Simulation summary

HSE06 on r²SCAN geometries run on In2O3 (amorphous), O atom (of a hydroxyl; neighbours In at 2.18 Å (which has 6 O), In at 2.23 Å (5 O), In at 2.36 Å (6 O); H at 0.984 Å; 0.98 Å from the defect) at interstitial H (charge +1; as a hydroxyl; nearest metals In at 2.5 Å, In at 2.6 Å, In at 2.9 Å, In at 3.1 Å and In at 3.3 Å) (remark: such values missed their lab check; a learned potential made the glass; the structure isn't a minimum in HSE06) finished: C_Q (e²qQ/h) of ¹⁷O = -5.84 MHz, asymmetry ηQ of the quadrupole coupling tensor = 0.81
DFT (r2SCAN) run on a-InGaZnO4 cooled at a rate of 270 × 10¹² K/s, Ga atom (bonded to 4 O; 3.94 Å from the defect) at interstitial H (charge -1; as a hydroxyl; nearest metals In at 2.6 Å, In at 2.7 Å, Ga at 2.8 Å, In at 2.8 Å and In at 3.0 Å) (remark: such values missed their lab check; a learned potential made the glass; metals trap two of the electrons, and in HSE06 such forms are almost never as stable as charge +1; includes a lasting rearrangement of the glass) finished: ⁷¹Ga quadrupolar coupling constant C_Q = 11.7 MHz, asymmetry ηQ of the quadrupole coupling tensor = 0.87
r²SCAN+rVV10 run on bare Ru(0001), reaction TiCl4 → TiCl3* + Cl* (dissociative adsorption), 1.01 nm² cell finished: ZPE correction to the adsorption energy of the unreacted adsorbed state = 0.01 eV
r²SCAN+rVV10 run on interstitial S inside the layer in free-standing monolayer WS2 (2H) under 2% biaxial compression (remark: the same atoms are lower as another defect; such values missed their lab check) finished: transition level ε(0/−1) measured from the VBM = 1.88 eV, transition level ε(0/−1) measured down from the CBM = 0.22 eV, vacuum-referenced (0/-1) charge transition level = -3.98 eV
binary-encounter-Bethe (BEB) theory on Hartree-Fock orbitals with an ωB97M-V threshold run on gaseous GeCl(OH), name: chloro(hydroxo)germanium (remark: not checked against measurements) finished: maximum total electron-impact ionization cross section = 7.94 Å², electron energy at the ionization cross section maximum = 72 eV
HSE06 + Boltzmann transport with a constant mean free path run on Chevrel phase CaMo6S8, structure optimized with r2SCAN (remark: the same calculation in r2SCAN missed its lab check) finished: low-field Hall coefficient R0 for H ∥ a at T = 295 K = 11.5 ×10⁻¹⁰ m³/C, ordinary Hall coefficient R0 in the low-field limit (T = 295 K, H ∥ c, negative for electrons) = 8.89 ×10⁻¹⁰ m³/C, directionally averaged low-field Hall coefficient R0 at T = 295 K = 10.7 ×10⁻¹⁰ m³/C
B2GP-PLYP-D3(BJ)//ωB97X-D3(BJ) run on the gas-phase ion-pair formation e⁻ + GaMe2F → GaMeF⁺ + CH3⁻ + e⁻ (remark: not checked against measurements) finished: reaction threshold energy from thermochemistry at 0 K = 10.47 eV
RPBE + defect scattering theory run on Zr2Si (#140), interstitial O atom (O_i) (remark: not checked against measurements) finished: direction-averaged residual resistivity per atomic percent in the dilute limit = 31.6 μΩ cm per at.%
ωB97M-V//ωB97X-D3(BJ) run on gaseous LaCl2(OMe2), name: dichloro(dimethyl ether)lanthanum (remark: not checked against measurements) finished: adiabatic electron affinity = 0.66 eV
harmonic transition-state theory on rev-vdW-DF2 run on the reaction RuO3(OH)* + H* → RuO3* + H2O* on Ru/Si-terminated CsCl-type RuSi(110) (remark: this method missed its lab check on barriers; the saddle is only one stage's, and another may be higher; DFT didn't follow the whole path; a reactant or product has no intact minimum) finished: log10 of the forward reaction rate per site in s⁻¹ at unit coverages and 200 °C = -6.0, log10 of the forward reaction rate per site in s⁻¹ at unit coverages and 300 °C = -2.6, log10 of the forward reaction rate per site in s⁻¹ at unit coverages and 400 °C = -0.2
rev-vdW-DF2 run on clean Si(111)-2×2 with adatoms, band of the Si-H stretch of SiH3 bonded to Si (one mode per cell) at the reacting site after the step Si2H6(g) → Si2H5* + H* (at an adatom and the nearest rest atom (bare Si and bare Si)), supercell cross-section 1.5 nm² (remark: the product may have lower forms) finished: d_avg of the bonds involved in the stretching mode = 1.498 Å
scalar-relativistic MP2 run on two-atom system of uncharged C and Sr in free space, head-on approach along the lowest potential curve found, at the stated c.m. energy (remark: not checked against measurements) finished: minimum internuclear distance at a collision energy of 1 eV = 1.708 Å, minimum internuclear distance at a collision energy of 3 eV = 1.522 Å, minimum internuclear distance at a collision energy of 10 eV = 1.288 Å, minimum internuclear distance at a collision energy of 30 eV = 1.064 Å, minimum internuclear distance at a collision energy of 100 eV = 0.825 Å, minimum internuclear distance at a collision energy of 300 eV = 0.602 Å
r²SCAN-D4//ωB97X-D3(BJ) run on addition MoO2I2(g) + Si2H6(g) → Mo(SiH3O)2I2(g) (remark: not checked against measurements) finished: enthalpy of reaction at 298 K = -134.4 kJ mol⁻¹
r²SCAN+rVV10 run on t-phase Hf0.5Zr0.5O2 (P42/nmc) with 3.12% Ba (cation-site basis) and 1.56% compensating O vacancies (O-site basis), coherent with the (001) plane of the polar phase at -1% biaxial strain, in its own most stable orientation, one SQS supercell (Zr16Hf15BaO63) (remark: not checked against measurements; the tetragonal cell is distorted, and is tetragonal only on average) finished: calculated band gap Eg (counting any defect levels) = 4.4 eV
DFT (r2SCAN) run on BN (#216), tensile axis ∥ [100], all other σij = 0 finished: minimum eigenvalue of the acoustic tensor at 22.5% tensile strain = 85.4 GPa, minimum eigenvalue of the acoustic tensor at 25% tensile strain = 43.1 GPa
rev-vdW-DF2 with spin-orbit coupling run on stack of α-In2Se3-type Ga2Se3 (fourfold side up), α-In2Se3-type Ga2Se3 (fourfold side down) and α-In2Se3-type Ga2Se3 (fourfold side up) (bottom to top) in AcBbA BcCaB CbAaC stacking, stacking written from the bottom layer up, anion sites capitalized (remark: not checked against measurements) finished: Ev relative to the top-surface vacuum level (maximum at k = 0.33 × ΓM from Γ) = -4.991 eV, VBM weight on layer 1 from the bottom = 1 %, VBM weight on layer 2 from the bottom = 74 %, VBM weight on layer 3 from the bottom = 25 %, CBM at Γ vs. vacuum (top surface) = -4.402 eV, contribution of layer 1 from the bottom to the conduction band minimum = 32 %
r²SCAN+rVV10 run on individual Zn atom on the (110) surface of Mo (remark: this method missed its lab check on metal adatoms) finished: energy of adsorption from the free atom (negative for stable adsorption) = -1.910 eV
r²SCAN-D4//ωB97X-D3(BJ) run on gas-phase dissociative ionization e⁻ + ZnCpEt → ZnCp⁺ + C2H5 + 2 e⁻ (remark: not checked against measurements) finished: reaction threshold energy from thermochemistry at 0 K = 10.33 eV
CCSD(T)//PBE0-D3(BJ) run on gas-phase reaction Ga(OEt)3 + H2S → Ga(OEt)2(SH) + EtOH (remark: not checked against measurements; the reactants first form a complex; the barrier from the reactants' complex may be much higher) finished: ΔH‡ (298 K), one step, relative to separated reactants = -17.5 kJ mol⁻¹
HSE06 at r²SCAN's lattice run on m-HfO2, C–Sr defect pair (C_O–Sr_Hf), charge +4, at a 3-fold site of O, C1 symmetry, local vibrational mode: the 3rd highest of 4, mostly of atoms other than the defect's C (remark: its lab check passed, but had no case like this) finished: wave number within the harmonic approximation = 1122 1/cm
scalar-relativistic PBE0 run on two-atom system of uncharged Ar and Re in free space, lowest-energy state found, classical scattering from the repulsive branch, as a function of c.m. collision energy (remark: not checked against measurements) finished: momentum transfer cross-section σmt at a collision energy of 100 eV = 4.25 Å², momentum transfer cross-section σmt at a collision energy of 300 eV = 2.63 Å², momentum transfer cross-section σmt at a collision energy of 1000 eV = 1.42 Å², momentum transfer cross-section σmt at a collision energy of 3000 eV = 0.733 Å²
rev-vdW-DF2//r²SCAN+rVV10 run on CoCp(CO)2 adsorbed on amorphous Al2O3 with 7.2 OH per nm², molecularly adsorbed at 0.90 per nm² (remark: not checked against measurements; one small patch, and a learned potential made the glass; the surface is metastable, as it has a lower form) finished: adsorption energy (negative if bound) = -0.79 eV
hybrid DFT (HSE06) run on sinoite (Si2N2O), O–vacancy defect pair (O_N–V_N), charge +1, spin 1/2, about C1 symmetry, nucleus: O with 2 Si at 1.62 to 1.65 Å, 3.94 Å from the atom with the most spin (remark: this charge is never the stable one) finished: ¹⁷O Fermi contact term = -30.0 MHz, ¹⁷O anisotropic HFCC A_aniso (A∥ = A_iso + 2A_aniso) = -2.85 MHz, ¹⁷O NQCC = -5.57 MHz, asymmetry of the EFG tensor = 0.11, site spin magnetisation (Voronoi-cell integration) = 0.019 electrons, net s-electron spin within the atom's projector augmented-wave sphere = 0.003 electrons
r²SCAN+rVV10 with HSE06 band edges run on molybdenite (MoS2) (#194), Sb incorporated on the Mo sublattice (Sb_Mo) (remark: this method missed its lab check) finished: transition level ε(0/−1) measured from the VBM = 0.33 eV, transition level ε(0/−1) measured down from the CBM = 1.15 eV